{"compound": "alpha-strontium orthophosphate", "space_group": "R-3m, No. 166", "method": "r2SCAN+rVV10", "heat of formation [eV atom⁻¹]": -3.2, "measured": "formation enthalpy -980 kcal/mol (298 K)"}
{"compound": "wolframite-type NiMoO4", "space_group": "P2/c", "method": "r2SCAN+U", "heat of formation [eV atom⁻¹]": -1.7, "measured": "NiMoO4 (C2/m): formation enthalpy -251.3 kcal/mol (298 K)"}
{"compound": "CoP3", "space_group": "Im-3", "method": "DFT-r2SCAN", "heat of formation [eV atom⁻¹]": -0.5, "measured": "formation enthalpy -0.5304 eV/atom (298 K, relative to white phosphorus)"}
{"compound": "HgBe2Te3", "space_group": "Cc", "method": "r2SCAN+rVV10", "heat of formation [eV atom⁻¹]": -0.3}
{"compound": "CaScBi", "space_group": "I4/mmm, No. 139", "method": "r2SCAN+rVV10", "heat of formation [eV atom⁻¹]": -0.8}
{"compound": "SrPbGeO5", "space_group": "C2/c, No. 15", "method": "DFT-r2SCAN", "heat of formation [eV atom⁻¹]": -2.0}
{"compound": "La2MgCrO6", "space_group": "P-1, No. 2", "method": "DFT-r2SCAN", "heat of formation [eV atom⁻¹]": -3.2}
{"compound": "Ta8W", "space_group": "I4/mmm, No. 139", "method": "r2SCAN+rVV10", "heat of formation [eV atom⁻¹]": 0.0}
{"compound": "ordered In0.5Al0.5Sb", "space_group": "P-4m2, No. 115", "method": "r2SCAN+rVV10", "heat of formation [eV atom⁻¹]": -0.2}
{"compound": "Pt7RuN16", "space_group": "R-3, No. 148", "method": "DFT-r2SCAN", "heat of formation [eV atom⁻¹]": 0.4}
{"compound": "CaRhAs2", "space_group": "Cmcm", "method": "DFT-r2SCAN", "heat of formation [eV atom⁻¹]": -0.8}
{"compound": "FeGaAl", "space_group": "P4/nmm, No. 129", "method": "DFT-r2SCAN", "heat of formation [eV atom⁻¹]": -0.1}